compound	symmetry	case	functional	remark	ΔE_f [eV per atom]
monoclinic Pd₂WNbSi₂	P2₁/m	-	vdW-DF-cx	doubtful: it includes the strain energy of another functional's geometry	-0.46
monoclinic MoWS₄	Pc	2D form, 1-layer-thick film	LDA	doubtful: it includes the strain energy of another functional's geometry	-1.04
hexagonal CoZr₃Hf₃Sb₂	P6̄2m	-	BLYP	doubtful: it includes the strain energy of another functional's geometry	-0.47
Sr2Pt4Si3	I-4m2	-	PET-OMAD-S (machine-learned potential)	-	-0.89
monoclinic Sr₄Al₂Ge₂BiAs	Pm	-	r²SCAN	-	-0.70
trigonal Mo₂WO₈	P3̄m1	2D form, 1-layer-thick film	LDA	-	-2.14
monoclinic ZnHgBe₂S₄	Cm	-	r²SCAN+D4	doubtful: it includes the strain energy of another functional's geometry	-0.87
InLiSi₂O₆ clinopyroxene	-	-	SevenNet-l3i5 (machine-learned potential)	-	-2.41